First-principles data

Compound  System  Theory  Remark  Log10 of the rate of crossing the barrier in s⁻¹ (from the gas at 1 Torr, per free site, 100 °C)  Log10 of the rate of crossing the barrier in s⁻¹ (from the gas at 1 Torr, per free site, 200 °C)  Log10 of the rate of crossing the barrier in s⁻¹ (from the gas at 1 Torr, per free site, 300 °C)  Log10 of the rate of crossing the barrier in s⁻¹ (from the gas at 1 Torr, per free site, 400 °C)  Log10 of the rate constant of crossing the barrier in s⁻¹ (from the adsorbed state, 100 °C)  Log10 of the rate constant of crossing the barrier in s⁻¹ (from the adsorbed state, 200 °C)
α-cristobalite SiO2(101) surface with 4.9 single silanol groups/nm²  reaction O-WF4(OH)* + H2O → O-WF3(OH)2* + HF (co-reactant's ligand exchange; following O-H* + WF6 → O-WF5* + HF and then O-WF5* + H2O → O-WF4(OH)* + HF; the grafted W is bonded to one O of the surface), cell area 1.63 nm²  transition-state theory on HSE06-D3(BJ)//r2SCAN+rVV10 with a ωB97M-V cluster correction  r2SCAN+rVV10 missed its lab check on barriers  -6.8  -5.0  -3.9  -3.1  -5.7  -1.8